Calculated properties

| Compound | Space group | System | Theory | Remark | Result |
|---|---|---|---|---|---|
| CdCrRu2Zn | Pmmn, orthorhombic | - | GGA-PBEsol | - | density of states within about 0.4 eV of the Fermi energy 0.812 states/eV per atom |
| CGe4La4NSc4 | Cmmm, orthorhombic | uniaxially strained by +2.4% along [100], zero transverse strain | r²SCAN | - | density of states within about 0.4 eV of the Fermi energy 0.501 states/eV per atom; energy difference ΔE with respect to the unstrained lattice 7.298 meV atom⁻¹; uniaxial tensile stress (negative in compression) 4.312 GPa |
| Ag3Ba2Sn3SrY3 | Imm2, orthorhombic | - | HSE | - | density of states within about 0.4 eV of the Fermi energy 0.454 states/eV per atom |
| Mo4PtNi | P2/m | - | GGA-PBEsol | - | density of states within about 0.4 eV of the Fermi energy 0.797 states/eV per atom |
| Hf8NiRu3 | P4/mmm, tetragonal | - | GGA-PBEsol | - | density of states within about 0.4 eV of the Fermi energy 0.951 states/eV per atom; Voigt–Reuss–Hill shear modulus 72.78 GPa; Young's modulus E in the Hill approximation 189.2 GPa; elastic stiffness constant C11 286.4 GPa; elastic stiffness constant C12 97.66 GPa; elastic stiffness constant C13 109.8 GPa |
| TaW3SSe7 | Cm | - | rev-vdW-DF2 | - | density of states within about 0.4 eV of the Fermi energy 0.293 states/eV per atom |
| C6Nb3Si2W | P3m1, trigonal | - | DFT-LDA | - | density of states within about 0.4 eV of the Fermi energy 0.458 states/eV per atom |
| Cu5Au5Sn2 | P2 | at 5 GPa | r²SCAN | - | density of states within about 0.4 eV of the Fermi energy 0.271 states/eV per atom |
| ordered In0.625Ga0.375Sb | C2/m, monoclinic | - | r2SCAN+rVV10 | - | density of states within about 0.4 eV of the Fermi energy 0.555 states/eV per atom |
| AgGeRh2 | P4/mmm, tetragonal | ordering with P4/mmm symmetry, 33% of pairs unlike | HSE | - | density of states within about 0.4 eV of the Fermi energy 0.319 states/eV per atom |
| ordered Sc2Te0.25Se0.75 | I4mm, tetragonal | - | GGA-PBEsol | - | density of states within about 0.4 eV of the Fermi energy 0.913 states/eV per atom |
| Fe2Mo | P63/mmc, hexagonal | -0.75% isotropic strain within the (11-20) plane | vdW-DF2 | doubtful | density of states within about 0.4 eV of the Fermi energy 1.175 states/eV per atom; spin polarization around the Fermi energy 11.43 %; largest on-site spin moment 1.168 μB |